Calculated properties

Task: estimate the r2SCAN+rVV10//rev-vdW-DF2 result for dissociation of adsorbed SiH3Cl into adsorbed SiH3 and adsorbed Cl on Ni-terminated δ-Ni2Si(100), axes ordered b < a < c, at a PF3 precoverage of 2.9 nm⁻² (1.05 nm² of surface per periodic cell) (remark: the same calculation in rev-vdW-DF2 missed its lab check on clean surfaces' barriers; the barrier may be too high, as the path starts above the reactants' lowest state; the layer rearranges into a higher form than its reference, and a lower one may exist).
Answer: E_TS − E(gas-phase reactant) -1.16 eV and change in transition-state energy from the clean surface, with both energies relative to the gas 0.34 eV

Q: What does r2SCAN with HSE06 band edges give for Cr substituting for Mg (Cr_{Mg}) in MgZn7Se8 (F-43m) (chemically ordered alloy) (remark: this method missed its lab check on levels)?
A: The E_ZPL (electron capture, initial charge +1) is 1.55 eV, the Franck–Condon shift for electron capture at charge +1 is 0.26 eV, the mean phonon energy ħω for electron capture at q = +1 is 24 meV, the lower-bound Huang-Rhys factor for capture of an electron by the defect with charge +1 is 11.0, the classical electron capture barrier ΔE_b (initial charge +1) is 1.57 eV and the 300 K emission peak width (FWHM) for capture of a CBM electron by the +1 charge state is 0.28 eV.

Task: estimate the r2SCAN+rVV10 result for the band of the O-H stretch of hydrogen-bonded OH bonded to Si (one mode per cell) at the reacting site before the step O-HfCl3* + NH3 → O-HfCl2(NH2)* + HCl (earlier: HfCl4 binds at O-H and loses Cl as HCl) on Q³ α-cristobalite SiO2(101) surface (4.9 SiOH nm⁻²) (cell covering 1.6 square nanometres) (remark: not checked against measurements).
Answer: IR band intensity per simulation cell (electric field along the surface normal) 110 km/mol

Q: What does PBEsol on HSE06 geometries give for Ga on Ti's site next to interstitial H in rutile TiO2 (P42/mnm) (charge -1, spin 1/2, about C1 symmetry, nucleus: Ti with 6 O at 1.95 to 2.04 Å, with the most spin)?
A: The net spin within the atom's Voronoi cell is 0.374 electrons.

Q: What does HSE06 + transition-state theory with r2SCAN prefactors give for H_i in a-In-W-O (In:W = 5:1) (165-atom supercell, sample 4) (remark: a learned potential made the glass; the activation energy is too high, to judge by measurements on In-Ga-Zn oxides)?
A: The common logarithm of the defect's effective diffusion coefficient in cm² s⁻¹, 100 °C, E_F = E_C, trapping at charge -1 included is -19.1, the common logarithm of the defect's effective diffusion coefficient in cm² s⁻¹, 200 °C, E_F = E_C, trapping at charge -1 included is -15.4, the common logarithm of the defect's effective diffusion coefficient in cm² s⁻¹, 300 °C, E_F = E_C, trapping at charge -1 included is -13.0 and the common logarithm of the defect's effective diffusion coefficient in cm² s⁻¹, 400 °C, E_F = E_C, trapping at charge -1 included is -11.3.

Task: estimate the rev-vdW-DF2 result for the Ti5Si3(0001) slab with one Rh atom substituted at the Ti site 5.1 Å below its Si/Ti-terminated surface (remark: this method missed its lab check on pure metals).
Answer: substitution energy of Rh for Ti relative to bulk Rh and bulk Ti 0.40 eV

Q: What does PBE0-D3(BJ)/SMD//B3LYP-D4 give for the aqueous reaction SiF3(SiH3) + HOCl → HCl + SiF3(OSiH3) (undissociated molecules at 1 mol/L in pure water, no explicit solvent) (remark: checked against only a few measurements)?
A: The Δ_rG(25 °C) is -427.0 kJ mol⁻¹.

Task: estimate the DFT (r2SCAN) result for a substitutional Sr atom (Sr_{Si}) in diamond cubic Si (Fd-3m) (q = +1, S = 1/2, Sr displaced from the lattice site) (remark: rough, as its spin state depends on the k-points; rough, as an atom is too loosely held to be harmonic).
Answer: minimum principal value of the onsite force-constant tensor Φ_ii of the strontium atom 2.4 eV/Å², on-site force constant of Sr along the intermediate principal axis 5.0 eV/Å² and on-site IFC of Sr (stiffest axis) 8.5 eV/Å²

Q: What does rev-vdW-DF2 give for CH3CH2I adsorbed on the (0001) face of ruthenium with an existing adlayer of 2.5 acac/nm² (1.59 nm² cell, acac: acetylacetonate) (remark: this method missed its lab check on clean surfaces)?
A: The adsorption energy ΔE_ads (exothermic negative) is -1.61 eV.

Q: What does B3LYP-D4/C-PCM give for transition state 1 in the aqueous-phase Ga–As scission of the GaAs model cluster Ga(OH)2(H2O)-AsH2 by HF (4 further explicit waters, etchant at 1 mol/L, a path on which the metal first binds the new group; at this point: Ga-F forms)?
A: The length of the Ga–As bond to the leaving group is 2.423 Å, the imaginary-mode frequency ν_i (magnitude) is 124 cm-1, the internuclear distance of the nascent Ga–F bond is 2.367 Å and the bond angle between the attacking and departing groups is 85 deg.

Task: estimate the harmonic transition-state theory on r2SCAN+rVV10//rev-vdW-DF2 result for AlH3(N(CH3)3)* → AlH3* + N(CH3)3* on Mo(110) precovered with 5.3 I per nm² (1.12 nm² of surface per periodic cell) (remark: the same calculation in rev-vdW-DF2 missed its lab check on clean surfaces' barriers; it may split as it lands; the layer rearranges into a higher form than its reference, and a lower one may exist; no saddle, and the path may rise further; may be too fast, as any rise to the separated fragments isn't counted).
Answer: log10(k_f/s⁻¹) at 200 °C -3.6, log10(k_f/s⁻¹) at 300 °C -0.5 and log10(k_f/s⁻¹) at 400 °C 1.8

Task: estimate the ωB97M-V//r2SCAN+rVV10 result for the reaction Sc(SCH3)2* + F* + CH3SH(g) → Sc(SCH3)3* + HF(g) at a top Sc atom (originally bonded to 5 F) on ScF3(100) at its fivefold site (1.62 nm² cell) (remark: not checked against measurements; a state may be metastable; includes a rearrangement of the surface).
Answer: ligand uptake energy (negative = exothermic) 0.95 eV

Q: What does HSE06 + a hydrogenic model with r2SCAN's band mass give for Na at an interstitial site (Na_{i}) in Ga7AlAs8 (F-43m) (chemically ordered alloy) (remark: a lower state may be missing; spin-orbit coupling matters here, and is left out; this method missed its lab check)?
A: The (+1/0) donor level above the valence band is 1.48 eV and the (+1/0) donor level below the conduction band is 0.00 eV.

Task: estimate the DFT (r2SCAN) result for B substituting for Si paired with Hf substituting for Si (B_{Si}–Hf_{Si}) in β-Si3N4 (charge -1, atom: Hf with 5 N at 1.97 to 2.60 Å, part of the defect).
Answer: net Bader charge on Hf in the ground state 2.32 e

Task: estimate the DFT (r2SCAN) result for In on Ti's site in amorphous Ti42Si8N50 (mean over sites) (remark: not checked against measurements; a learned potential made the glass; some hops differ from the host atom's; sites were chosen for an easy hop of the host's atom).
Answer: impurity–vacancy binding energy with a neighboring V_Ti (positive values mean attraction) 0.39 eV

Task: estimate the transition-state theory with Eckart tunneling on ωB97M-V//ωB97X-D3(BJ) result for the ligand-exchange pathway from GeCl4 + GeH4 to GeHCl3 + GeH3Cl in the gas phase (remark: not checked against measurements).
Answer: log₁₀ reaction probability per collision (100 °C, high-pressure limit) -29.4, log₁₀ reaction probability per collision (200 °C, high-pressure limit) -23.9, log₁₀ reaction probability per collision (300 °C, high-pressure limit) -20.3 and log₁₀ reaction probability per collision (400 °C, high-pressure limit) -17.8

Q: What does DFT (r2SCAN) give for H_i in the interfacial region of Al2O3 on Ge(001) (1.8 Å into the amorphous Al2O3 from interface 1, the upper (001) face of Ge against Al2O3, bonded to 1 O at charge +1, bonded to 1 O at charge -1, Fermi level at the VBM of Ge, against H2 molecules) (remark: one site in one model; not checked against measurements)?
A: The defect formation energy in charge state +1 is -0.66 eV.

Q: What does LAK on r2SCAN geometries give for a Zn atom (bonded to 4 O; 3.82 Å from the defect) at an O vacancy (charge +2; the missing O was bonded to 2 In and 1 Zn; nearest metals In at 2.1 Å, Zn at 2.2 Å, In at 2.3 Å, Zn at 2.6 Å and Zn at 3.2 Å) in amorphous In-Zn oxide (In:Zn = 1:2) (remark: such values missed their lab check; a learned potential made the glass)?
A: The zinc-67 quadrupolar coupling C_Q is 15.9 MHz.

Task: estimate the DFT (r2SCAN) result for an O atom (neighbours Ga at 1.81 Å (which has 4 O), Ga at 1.92 Å (5 O), Ga at 2.09 Å (4 O); 2.53 Å from the defect) at an O vacancy with one H 3.0 Å away (charge -1; as H on metal; the missing O was bonded to 3 Ga; the metals nearest to the vacant site are Ga at 1.0 Å, Ga at 1.8 Å, Ga at 2.5 Å, Ga at 3.0 Å and Ga at 3.2 Å) in Ga2O3 in the amorphous state (remark: not checked against measurements; a learned potential made the glass; metals trap two of the electrons; includes a lasting rearrangement of the glass; without the cell's charged background, about 0.2 eV higher per unit of positive charge; with the core hole its sign may differ).
Answer: O 1s XPS binding energy shift (initial-state approximation) referenced to the mean of all O sites in the defect-free film -0.99 eV and ΔE_B(O 1s, initial state) with respect to the same site in the defect-free cell -1.18 eV

Q: What does rev-vdW-DF2 give for the SiH3SiHSiH3–H bond-breaking step Si3H8* → SiH3SiHSiH3* + H* on Si-terminated NiSi2(111) with 7.8 CO nm⁻² preadsorbed (1.15 nm² of surface per periodic cell) (remark: this method missed its lab check on clean surfaces' barriers; the layer has a lower arrangement that the search missed; counts from the reactant's rearranged layer; the top may be too high, as its layer is in a higher form than the reactant's; the layer is metastable)?
A: The E_TS − E(gas-phase reactant) is 0.01 eV and the change in transition-state energy from the clean surface, with both energies relative to the gas is 0.05 eV.

Q: What does rev-vdW-DF2 give for CH3CH(CH3)NCCH3* on Al/Cu-terminated η2-CuAl(001), Miller indices in the b < c < a setting?
A: The closest C(ads)–Al(surf) contact is 2.04 Å, the closest N(ads)–Al(surf) contact is 2.02 Å, the largest C-C bond length inside the adsorbate is 1.53 Å and the length of the longest C-N bond within the adsorbed species is 1.49 Å.

Task: estimate the DD-r2SCAN result for Zn substituting for Ge (Zn_{Ge}) in argutite (GeO2) (spin magnetic moments of 2 and 1 μB in charge states 0 and -1, respectively, metastable in charge state 0) (remark: a lower electronic state was found; such values missed their lab check).
Answer: vertical emission energy for radiative electron capture at charge state 0 2.04 eV and vertical optical ionization energy, hole to the valence band, initial charge state 0 2.96 eV

Q: What does optB88-vdW on rev-vdW-DF2 geometries give for an ordered monolayer of the alcohol C10H5F17O (R-OH → RO* + ½ H2, R = 1H,1H,2H,2H-perfluorodecyl) on bare Ni(111) substrate (surface density 2.4 molecules per nm², 1 in each cell) (remark: not checked against measurements)?
A: The average reaction energy per adsorbate (uncoated surface and gas as reference, negative = favourable) is -1.76 eV.

Q: What does HSE06-D3(BJ)//r2SCAN+rVV10 give for the etch reaction ZrO2(s) + 4 iPrOH(g) → Zr(OiPr)4(g) + 2 H2O(g) of bulk ZrO2 (P21/c) (remark: only r2SCAN+rVV10 has a lab check's verdict; the last uptake includes an O atom's return to its site)?
A: The overall reaction energy, normalized per atom removed is 1.74 eV.